Compound & Space group & Case & Theory & Result & expt. \\
\hline
Zn$_{2}$Ga$_{3}$AlO$_{8}$ & R$\bar{3}$m, no. 166 & - & PBEsol & a-axis length 5.877 angstrom; cell length c 14.28 angstrom; volumetric mass density 5.770 g/cm^3; mean distance to the closest neighbouring atom 1.952 angstrom; average distance between Zn and its 4 nearest neighbours 1.969 angstrom & - \\
SiGe & P3m1 & B substituting for Si (site 3 of 6), 1 in 18 & LDA & a-axis length 3.868 angstrom; cell length c 18.90 angstrom; average distance from the dopant site to its 4 nearest neighbors 2.075 angstrom; relative change in volume per atom -2.529 % & - \\
alpha-cristobalite SiO$_{2}$ & P4$_{1}$2$_{1}$2, no. 92 & - & PBE & a-axis length 5.074 angstrom; cell length c 7.073 angstrom & a = 4.971, c = 6.928 Å (α-cristobalite, 296 K) \\
BiSbSe$_{2}$Te & - & sheet & LDA & a-axis length 4.103 angstrom; lattice parameter b 7.121 angstrom; separation of the outermost nuclei along the surface normal 7.198 angstrom & - \\